Computed values

| Formula | Symmetry | Method | Remark | Energy relative to the composition-weighted average of Si6CSn5 and Si6CGe5 in their Cm forms [meV atom⁻¹] |
|---|---|---|---|---|
| monoclinic Si6CSnGe4 | Cm | r2SCAN | doubtful: it includes the strain energy of another functional's geometry | 9.500 |
| monoclinic Si6CSn3Ge2 | Cm | PBE | doubtful: the cell and its end members may not have kept one structure | 61.89 |